First-principles data

| formula | symmetry | method | bulk modulus K [GPa] |
|---|---|---|---|
| BaBe12B | Fm-3c | DFT (r2SCAN) | 96 |
| Cs2GeAs2 | Ibam | DFT (r2SCAN) | 17 |
| ZrMo2C3 | P63/mmc | DFT (LDA) | 335 |
| Ta7V12WS38 | P3 | DFT (r2SCAN) | 41 |
| YBiO | P4/nmm | DFT (r2SCAN) | 74 |
| In2Ga3O6(AsO4) | P-3 | r²SCAN+rVV10 | 122 |
| CsTa4WSi10N20 | Amm2 | DFT (r2SCAN) | 87 |
| CaNbO3 | Pnma | DFT (r2SCAN) | 179 |
| Mg3Co4ZnSnGe3 | P4/nmm | DFT (r2SCAN) | 96 |
| Zr6C5N | C2/m | DFT (r2SCAN) | 237 |
| CdZnTe2 | I-42d | DFT (r2SCAN) | 45 |
| CdBeSiS4 | I-4 | r²SCAN+rVV10 | 57 |
| Sc3Hf2TiC4 | P-3m1 | DFT (r2SCAN) | 132 |
| FePt3Ga4 | R3 | DFT (r2SCAN) | 158 |
| PbY7Bi8Te24 | R3m | r²SCAN+rVV10 | 28 |
| Sc3TiC2 | R-3m | DFT (r2SCAN) | 96 |